Y$_{3}$FeGa$_{3}$Sn$_{2}$ (space group #189); r2SCAN; bulk modulus: 73 GPa
CuIr$_{2}$O$_{6}$ (space group #136); r2SCAN; bulk modulus: 242 GPa
Ga$_{2}$TeSe$_{4}$ (space group #87); r2SCAN+rVV10; bulk modulus: 27 GPa
hexagonal PuH$_{3}$ (space group #194); r2SCAN; bulk modulus: 76 GPa
Ru$_{2}$Rh$_{3}$ (space group #12); r2SCAN; bulk modulus: 303 GPa
V2Pt3Zn (space group P4/mmm); r2SCAN; bulk modulus: 205 GPa
LaCoF$_{5}$ (space group #15); r2SCAN+U; bulk modulus: 81 GPa
Co$_{2}$FeF$_{6}$ (space group #12); r2SCAN+U; bulk modulus: 100 GPa
Mg$_{2}$Rh$_{3}$Si (space group #65); r2SCAN; bulk modulus: 161 GPa
Ni$_{3}$InSn$_{2}$ (space group #191); r2SCAN; bulk modulus: 125 GPa
Ti$_{2}$CoGe$_{2}$ (space group #12); r2SCAN; bulk modulus: 157 GPa
tetragonal SnP; r2SCAN; bulk modulus: 66 GPa